non-crystalline InGaZnO₄, Ga atom (bonded to 4 O; 3.95 Å from the defect) at an O vacancy (charge 0; the missing O was bonded to 2 In, 1 Ga and 1 Zn; nearest metals Ga at 1.4 Å, In at 2.0 Å, Zn at 2.5 Å, In at 2.7 Å and Zn at 3.2 Å) / r2SCAN (remark: such values missed their lab check; a learned potential made the glass) / ⁷¹Ga NMR quadrupolar coupling parameter C_Q: 9.9 MHz / EFG asymmetry parameter η: 0.26